First-principles data

B8 BaO, -2.4% (11$\bar{2}$0) biaxial strain | HSE | calculated smallest valence-to-conduction band gap at the same k-point 3.814 eV | median of the optical transition energies 9.669 eV | strain energy E$_s$ 10.42 meV atom⁻¹ | average in-plane stress (tensile positive) -3.285 GPa [lab value: unstrained BaO (NaCl type, Fm-3m): smallest direct gap = 3.98 eV (single crystal, 2 K, direct gap at X point)]
ordered PbSn$_{0.5}$Si$_{0.5}$Sb$_2$ (space group I$\bar{4}$), external pressure of 1.5 GPa | HSE | mean atomic volume 27.0 Å³/atom
CoYF$_5$ (space group C2/c) | PET-OMat-S (machine-learned potential) | lowest zone-center optical phonon frequency (negative if imaginary) 44.76 1/cm
W2Co2NiRh (space group C2), -1.6% biaxial strain in the (001) plane | GGA-PBEsol | mean atomic volume 12.3 Å³/atom
C$_{12}$H$_8$N$_2$Se$_4$ (space group P$\bar{1}$) | mBEEF (remark: doubtful: it includes the strain energy of another functional's geometry) | heat of formation 0.13 eV atom⁻¹
ordered Cu$_2$NiSi$_{0.5}$Ge$_{0.5}$O$_5$ (space group Cm) | r²SCAN | length of lattice vector a 9.436 Å | b-axis lattice constant 6.255 Å | cell parameter along the c axis 7.961 Å | mass per unit volume 5.091 g/cm3 | mean nearest-neighbour (NN) spacing 1.795 Å | conventional unit-cell parameter β 118.6 degrees
CdZn$_5$GeO$_8$ (space group Immm) | HSE | heat of formation -1.44 eV atom⁻¹
C5H4N2O3S2 (space group P-1), at 0.5 GPa | optB88-vdW | calculated smallest valence-to-conduction band gap at the same k-point 2.290 eV
Pt$_2$Fe$_3$ (space group P$\bar{3}$m1) | PBEsol+DMFT | largest paramagnetic-state d-shell local moment at long times 2.811 μ_B | largest instantaneous d-electron local moment 2.965 μ_B
IrAgS$_2$ (space group P$\bar{3}$m1) | GGA-PBEsol | elastic stiffness constant C$_{33}$ 146.3 GPa | elastic stiffness constant C$_{44}$ 1.33 GPa | ν$_H$ 0.443
SrIn5O8 (space group F-43m) | r²SCAN | electronic DOS in a window of about ±0.4 eV centered on the Fermi energy 0.090 states/eV per atom
Fr2NiH4 (space group I4/mmm) | GGA-PBEsol (remark: without LO-TO splitting) | highest optical phonon frequency at Γ 1840 1/cm